Calculated properties

orthorhombic Hf3C(001) surface in Immm, #71 was studied in r2SCAN+rVV10, where its surface energy equals 2.19 J/m².
orthorhombic Mn5Pt7(111) surface in Pmmm, #47 was studied in r2SCAN, where its work function equals 4.58 eV.